Simulation summary

Ta5Ga3B (P63/mcm) by DFT-r2SCAN => color coordinate L* 78, a* coordinate in CIELAB color space -3, b* (CIELAB color) 2, metric chroma C*ab 3
Zr2NiPdAu2In2 (P-4m2) by DFT-r2SCAN => cell volume per atom 18.1 Å3/atom
Ca2NiAgN (P4/mmm) by DFT-r2SCAN => average interband ε₂ between 800 and 2500 nm 18
Fe2PoBr8 (C2/m) by r2SCAN+U+rVV10 => VB1–VB2 splitting in the spin channel of the VBM 0.21 eV
CaZrNi2As2 (P63/mmc) by DFT-r2SCAN => ε2^inter(0.5 eV) 24, ε2^inter(0.75 eV) 22, ε2^inter(1 eV) 16, ε2^inter(1.25 eV) 15, ε2^inter(1.5 eV) 15, ε2^inter(2 eV) 12
ScVRu2 (Fm-3m) by DFT-r2SCAN => color coordinate L* 81, a* coordinate in CIELAB color space 5, b* (CIELAB color) -5, metric chroma C*ab 7
Zr6PdGe2 (P-62m) by DFT-r2SCAN => absorption cross section per unit volume of a small sphere in water from 400 to 700 nm 16 μm²/μm³, absorption cross section per unit volume of a small sphere in water from 700 to 1350 nm 4.7 μm²/μm³
YMgCuAg (F-43m) by DFT-r2SCAN => real permittivity ε′ at 633 nm -8.3, imaginary relative permittivity (2nk) at 633 nm 5.5
Ba3Bi2O (Cmcm) by r2SCAN+rVV10 => calculated band gap in the presence of spin-orbit coupling 0.00 eV
Zn2InF8 (P-1) by r2SCAN+rVV10 => hole mass mh at 20 degrees from [1−10] 3.5 m_e, hole mass mh at 5 degrees from [111] 4.5 m_e, hole mass mh at 22 degrees from [110] 21 m_e
In2Ga7 (P-31m) by DFT-r2SCAN (remark: metallic, and in good metals electrons carry most of the heat) => Pugh's ratio B/G 3.90, longitudinal sound velocity 3.29 km/s, shear wave velocity 1.44 km/s, Debye-averaged speed of sound 1.62 km/s, θ_Debye 177 K, minimum lattice contribution to the thermal conductivity 0.46 W/(m K)
LaCe2O4Br (P2/m) by r2SCAN+U => cell volume per atom 19.6 Å3/atom
Ni3Rh2 (R-3m) by DFT-r2SCAN => ε2^inter(0.5 eV) 117, ε2^inter(0.75 eV) 73, ε2^inter(1 eV) 54, ε2^inter(1.25 eV) 45, ε2^inter(1.5 eV) 37, ε2^inter(2 eV) 27
V2FePt8 (C2/m) by DFT-r2SCAN => formation energy from the elements -0.42 eV atom⁻¹
Ba5Sb2P (Pnma) by r2SCAN+rVV10 => average Ba Bader charge 1.14 e, average Sb Bader charge -1.90 e, average P Bader charge -1.92 e
KVOF4 (P21/c) by DFT-r2SCAN => magnitude of e²qQ/h at the V site 2.17 MHz, max. NQR freq. (V) 0.448 MHz, Vzz(O) 1.18 ×10²¹ V/m², quadrupole asymmetry parameter for oxygen 0.83, magnitude of e²qQ/h at the O site 0.732 MHz, max. NQR freq. (O) 0.199 MHz
Ni6In2AlSn3 (Pmm2) by DFT-r2SCAN => Vzz(Al) -3.34 ×10²¹ V/m², quadrupole asymmetry parameter for aluminum 0.03, magnitude of e²qQ/h at the Al site 11.8 MHz, max. NQR freq. (Al) 3.55 MHz
CoIrAl2 (P4/mmm) by DFT-r2SCAN (remark: metallic, and in good metals electrons carry most of the heat) => Pugh's ratio B/G 1.57, longitudinal sound velocity 6.27 km/s, shear wave velocity 3.68 km/s, Debye-averaged speed of sound 4.08 km/s, θ_Debye 524 K, minimum lattice contribution to the thermal conductivity 1.4 W/(m K)
YVO3 (P63cm) by r2SCAN+U => nearest-neighbour bond length d(V–O) 1.88 Å, nearest-neighbour bond length d(Y–O) 2.23 Å
RbNa2Np2O7 (P-1), 237Np Mössbauer spectrum by DFT-r2SCAN => average isomer shift relative to NpAl2 -46 mm/s
Sc2CoPtC (P4/mmm) by DFT-r2SCAN => calculated band gap in the presence of spin-orbit coupling 0.00 eV
NaBaP3O9·3H2O (P-1) by DFT-r2SCAN => linear pressure coefficient of Eg 95.2 meV/GPa, calculated derivative of the band gap with respect to ln V -2.73 eV, calculated direct band gap deformation potential ∂Eg,dir/∂ln V -2.62 eV, inverse volume compressibility 28.6 GPa
Y2Au3Ga6 (P-62m) by DFT-r2SCAN => average Y Bader charge 1.82 e, average Au Bader charge -1.51 e, average Ga Bader charge 0.15 e
BaPd6Ag6 (Immm) by DFT-r2SCAN => formation energy from the elements -0.20 eV atom⁻¹
Fr4AuCl3 (Cmmm) by r2SCAN+rVV10 => nearest-neighbour bond length d(Fr–Cl) 3.51 Å, nearest-neighbour bond length d(Fr–Au) 3.59 Å
LiScHfO4 (Imma) by r2SCAN shifted to the HSE06 gap => static refractive index n(0) 1.88, ε_inf 3.54, index of refraction n for 589 nm light 1.91, double refraction at long wavelengths 0.029, double refraction for 589 nm light 0.030, Abbe's number 43
MgCu3Au4 (Pmma) by DFT-r2SCAN => resistivity–mean free path product along the worst axis 11.4 ×10⁻¹⁶ Ω m²
pentahydrite (MgSO4·5H2O) by DFT-HSE06 => calculated Eg (direct) 7.11 eV, calculated band gap in the presence of spin-orbit coupling 7.10 eV
Zn3TeS2 (Cc) by DFT-r2SCAN => Vzz(Te) -3.78 ×10²¹ V/m², quadrupole asymmetry parameter for tellurium 0.45
La2Fe2O3S2 (I4/mmm) by DFT-r2SCAN => Vzz(La) 7.18 ×10²¹ V/m², quadrupole asymmetry parameter for lanthanum 0.00, magnitude of e²qQ/h at the La site 35.7 MHz, max. NQR freq. (La) 7.66 MHz, Vzz(Fe) 8.59 ×10²¹ V/m², quadrupole asymmetry parameter for iron 0.10
Na2CaHfH8 (I-4) by DFT-r2SCAN => avg. Bader vol. (Na) 9.9 Å³, avg. Bader vol. (Ca) 13.8 Å³, avg. Bader vol. (Hf) 12.6 Å³, avg. Bader vol. (H) 11.9 Å³
ordered ScAs0.5P0.5 (R-3m) by DFT-HSE06 => calculated band gap Eg 0.00 eV